DFT results

Within r2SCAN, In2Bi5O12 [C2/m] (remark: the magnetic order is undecided) is found to have a largest atomic moment of 0.15 μB, a magnetisation of 0.04 T, a size of the spin polarisation at Fermi level of 56 % and a lead of parallel spins over the best other order of 0.0 meV per magnetic atom. Within r2SCAN+rVV10, BeY2O4 [Pnma] is found to have an energy of formation of -3.64 eV per atom. Within r2SCAN+U, FeSr3Si2O8 [Pmc21] is found to have a density of 4.19 g/cm³ and an energy above competing phases of 107 meV/atom. Within the Boltzmann equation for a metal (on r2SCAN's electron-phonon coupling, with PBEsol's spin-orbit correction), YHfZr2N4 [R3m] is found to have a mean free path of electrons at 300 K in r2SCAN, with any correction for spin-orbit coupling of 5.8 nm, a phonon-limited resistivity at 300 K of 19.00 μΩ cm, a resistivity at 300 K of a square wire 8 nm wide in r2SCAN, with any correction for spin-orbit coupling of 29.3 μΩ cm, a Drude lifetime of the electrons at 300 K in r2SCAN, with any correction for spin-orbit coupling of 5.8 fs, a ratio of the highest to the lowest resistivity by direction in r2SCAN, with any correction for spin-orbit coupling of 1.08 and a phonon-limited resistivity at 300 K along the best direction in r2SCAN, with any correction for spin-orbit coupling of 18.50 μΩ cm. Within PBEsol, the (111) surface of Ti6AuIn [Pm-3] is found to have a work function of 3.80 eV. P2-sodium cobalt oxide [P63/mmc] was studied in r2SCAN+U, where its net moment equals 0.00 μB per atom. Sn3Au8Sr3 [Pnnm] was studied in r2SCAN, for the best-conducting or the mean polarisation (remark: above a zero of ε1 at 1.18 eV that is too damped to count), where its energy of the lowest plasmon for the best-conducting or the mean polarisation equals 11.29 eV. Within r2SCAN, TiZr3N4(01-18) [R-3m] is found to have a work function of 2.25 eV.